Calculated properties

crystal & symmetry & case & theory & remark & result & observed \\
\hline
chalcopyrite ZnGeP$_2$ (110) & - & 5.8 Å film & GGA-PBE & doubtful: it includes the strain energy of another functional's geometry & surface energy 0.75 J m-2 & - \\
Al$_3$In$_2$P$_3$As$_2$ & R3m & - & HSEsol & - & calculated VBM–CBM gap 1.98 eV & - \\
Pb$_2$Cs$_2$Br$_3$Cl$_3$ & Fmmm & - & GGA-PBEsol & - & ρ 4.509 g/cc; mean nearest-neighbor separation 3.084 angstrom; lattice constant a 11.19 angstrom; b lattice parameter 11.48 angstrom; unit-cell parameter c 11.76 angstrom; average distance between Br and its 2 nearest neighbours 2.939 angstrom & - \\
Pt$_2$Mo & Immm & neutral platinum antisite on the molybdenum site (Pt$_{Mo}$), 27-atom cell & GGA-PBEsol & - & DOS within ~0.4 eV of E$_F$ 0.669 states/eV per atom & - \\
SnSi$_3$C$_2$Ge$_2$ & P3m1 & - & GFN1-xTB (tight binding) & - & DOS within ~0.4 eV of E$_F$ 0.115 states/eV per atom & - \\
Mo$_2$SeTe$_3$ & P2$_1$/m & neutral selenium vacancy (V$_{Se}$), 24-atom cell & r2SCAN+D3(BJ) & - & mean outward displacement of first-shell atoms from the defect site -0.034 angstrom; maximum host-atom displacement Δr$_{max}$ 0.163 angstrom & - \\
monoclinic TiNi (010) & - & 11.9 Å film & GGA-PBEsol & - & surface energy 2.39 J m-2 & - \\
SnHfO$_4$ (100) & Cmmm & 6.8 Å film & GGA-PBE & doubtful: it includes the strain energy of another functional's geometry & surface energy 0.71 J m-2 & - \\
Sb$_4$SSe$_5$ & - & ultrathin sheet & TPSS & - & ionisation energy 5.36 eV & - \\
β-BiI & - & selenium replacing bismuth (Se$_{Bi}$) (5-fold site), 1 in 12 & PBE+D3(BJ) & - & lattice constant a 14.31 angstrom; b lattice parameter 4.434 angstrom; unit-cell parameter c 10.42 angstrom; average bond length at the dopant site (5 nearest neighbors) 3.219 angstrom; relative change in mean atomic volume -1.792 % & - \\
In2Ga2PAs3 & R3m & (11-20) surface, 10.2 Å film & DFT-LDA & - & calculated VBM–CBM gap 0.72 eV & - \\
AlIn$_2$Sb$_3$ & Pm & - & mBJ & - & calculated VBM–CBM gap 0.79 eV & - \\
FeB-type TiSi (001) & Pnma & 10.0 Å film & GGA-PBE & - & surface energy 2.42 J m-2 & - \\
Cu$_2$Th (11-20) & P6/mmm & 10.8 Å film & r2SCAN meta-GGA & - & DOS within ~0.2 eV of E$_F$ 0.804 states/eV per atom & - \\
CoRu (10-10) & P-3m1 & 4.6 Å film & GGA-PBEsol & - & work function Φ 4.76 eV & - \\
hexagonal MoTe$_2$ & - & ultrathin sheet, 3 layers & vdW-DF-cx & - & electron effective mass 0.56 m0 & - \\
C15 ZrV2 & Fd-3m & Cr substituting for V, 1 in 16 & RPBE & - & DOS within ~0.4 eV of E$_F$ 1.718 states/eV per atom & - \\
YRh2Si2 & I4/mmm & (100) surface, 8.0 Å film & r2SCAN meta-GGA & - & work function Φ 4.21 eV & - \\
GeSi$_2$N$_4$ (010) & P2$_1$/m & 4.4 Å film & GGA-PBE & - & CBM depth below vacuum 5.16 eV & - \\
Ti$_3$HfO$_8$ & Cmmm & neutral oxygen vacancy (V$_{O}$) (site 3 of 3), 24-atom cell & r2SCAN meta-GGA & doubtful & net spin magnetic moment per cell 2 μB; largest on-site spin moment 0.344 μB & - \\
wurtzite HgS & P63mc & (11-20) surface, 6.2 Å film & GGA-PBEsol & doubtful: the cells may differ in a second way, such as a distortion that only some of them made, so their differences needn't come from the stated change & CBM depth below vacuum 3.67 eV & - \\
w-BN (10-10) & P6$_3$mc & 4.4 Å film & revPBE & - & ionisation energy 5.59 eV & - \\
D0c AlPt$_3$ & - & tin replacing aluminum (Sn$_{Al}$), 1 in 8 & GGA-PBEsol & doubtful: it includes the strain energy of another functional's geometry & energy of substitution 1.48 eV & - \\
MgSiO$_3$ (11-20) & R3c & 9.8 Å film & GGA-PBEsol & - & CBM depth below vacuum 3.14 eV & - \\
AlInN$_2$ (11-20) & P3m1 & 6.6 Å film & PBE+D3(BJ) & - & ionisation energy 5.42 eV & - \\
SnSb$_2$Te$_4$ & R-3m & ultrathin sheet, 1 layer & DFT-LDA & - & CBM depth below vacuum 4.54 eV & - \\
O3-CoNaO$_2$ (11-20) & R-3m & 8.7 Å film & GGA-PBEsol & - & work function Φ 3.27 eV & - \\
orthorhombic MgSiN$_2$ (010) & Pna2$_1$ & 13.0 Å film & PET-OMat-S+D3(BJ) (machine-learned potential) & - & surface energy 2.44 J m-2 & - \\
C & - & B substituting for C in a sheet, under +2% of biaxial strain in its plane, 5.56% B & DFT-LDA & - & calculated electronic gap between occupied and empty levels 0.000 eV & - \\
Ta$_4$ZrC$_5$ & R-3m & chlorine replacing carbon (Cl$_{C}$) (site 2 of 3), 1 in 20 & r2SCAN meta-GGA & - & lattice constant a 3.206 angstrom; unit-cell parameter c 39.42 angstrom; average bond length at the dopant site (6 nearest neighbors) 2.517 angstrom; relative change in mean atomic volume 2.213 % & - \\
hcp Al & P63/mmc & (10-10) surface, 9.8 Å film & r2SCAN meta-GGA & - & surface energy 0.90 J m-2 & Al (Fm-3m): mean surface energy = 1.14 J/m² (in ultra high vacuum or helium) \\
HfS$_3$ & P2$_1$/m & ultrathin sheet, 2 layers & LAK & - & CBM depth below vacuum 4.69 eV & - \\